Calculations on K3TaSeTe3 (Cmc21) (Cm order with 39% unlike pairs) with DFT-PBEsol yield an average electron effective mass of 0.91 m0. Calculations on Y3ScO6 (R3) (-0.8% uniaxial strain along [0001]) with DFT-PBEsol yield an average electron effective mass of 0.65 m0. With DFT-r2SCAN, we obtain for ZrTiPd2Si2 (R3m) (+2.4% biaxial strain in the (11-20) plane, other dimensions held) (remark: doubtful) an average electron effective mass of 1.03 m0. With rVV10, we obtain for triclinic C4H6N4O3Se2 (P-1) (under biaxial strain of -0.8% in the (100) plane) an average electron effective mass of 2.71 m0. With DFT-PBEsol, we obtain for In3AlP3As (P3m1) an average electron effective mass of 0.07 m0. With DFT-PBEsol, we obtain for rhombohedral AgKC2N2 (R-3m) (-1% uniaxial strain parallel to [1-100]) (remark: doubtful) an average electron effective mass of 0.81 m0. With DFT-PBEsol, we obtain for In3Al2P3Sb2 (Imm2) (+1% uniaxial strain along [100]) an average electron effective mass of 0.07 m0. With DFT-HSE06, we obtain for orthorhombic PtSeO4 (Cmcm) (under an applied pressure of 2.5 GPa) an average electron effective mass of 0.47 m0.